| Compound | Case | Functional | Remark | Core-level Pd 3d5/2 binding energy (from the Fermi level, calibrated to one measured line) [eV] | Core-level Pd 3d5/2 binding-energy shift (relative to the substrate's own line) [eV] | Initial-state part of the Pd 3d5/2 shift (relative to the substrate's own line) [eV] | Final-state (screening) part of the Pd 3d5/2 shift (relative to the substrate's own line) [eV] |
|---|---|---|---|---|---|---|---|
| clean (111) surface of palladium | surface Pd atom (bonded to 9 Pd, and to Cl of the adsorbate; 0.1 Å above the adsorbate-free surface's top heavy atom; one of 7 alike) beside the adsorbed product of the step MoCl5 → MoCl4* + Cl*, adsorbed at an areal density of 0.95/nm² | r2SCAN ΔSCF on r2SCAN+rVV10 geometries | its lab check passed, but had no case like this; may be in another magnetic state; the product may have lower forms | 334.95 | -0.14 | -0.28 | 0.14 |